[r²SCAN] Ir (fcc) sigma-9 (221)[1-10] symmetric tilt boundary containing Cl, substituting for Ir 3.7 Å from the boundary plane, one solute atom per 0.89 nm² (remark: this method missed its lab check): segregation energy relative to a substitutional site in bulk Ir (negative = favorable segregation) = -0.25 eV